Calculated properties

| Compound | Space group | Method | Shortest Cs–neighbor distance in the first coordination shell [Å] | Maximum distance from Cs to its first-shell neighbors [Å] |
|---|---|---|---|---|
| Cs2Ge2Cl3Br3 | Cm | LDA | 3.627 | 3.841 |